DFT results

Crystal  System  Method  Remark  Lowest H ion impact energy that can deliver the threshold recoil for any residual damage [eV]  Lowest He ion impact energy that can deliver the threshold recoil for any residual damage [eV]  Lowest B ion impact energy that can deliver the threshold recoil for any residual damage [eV]  Lowest F ion impact energy that can deliver the threshold recoil for any residual damage [eV]  Lowest Ar ion impact energy that can deliver the threshold recoil for any residual damage [eV]  Lowest As ion impact energy that can deliver the threshold recoil for any residual damage [eV]
moly disulfide  Mo recoil, 2H polytype, 6 S bonds, 150-atom cell, 0 K, lattice relaxed with r2SCAN+rVV10, recoil direction [-1 0.73 0.27 -0.02], 55° from a bond, straight path passing 0.8 Å from the Mo atom 3.1 Å ahead  r2SCAN molecular dynamics  not checked against measurements; from the kinematics of one head-on collision with a free atom  996  267  113  74.3  49.4  41.6
InGaAs2  recoiling In atom, CuAu-ordered zinc blende structure, bonded to 4 As, 144-atom cell at 0 K, kicked about 3° off [111], 2° from pointing at a bonded neighbour, on a line that passes 0.1 Å from the As atom 2.6 Å ahead  r2SCAN molecular dynamics  not checked against measurements; from the kinematics of one head-on collision with a free atom  301  79.9  33.1  21.3  13.6  10.9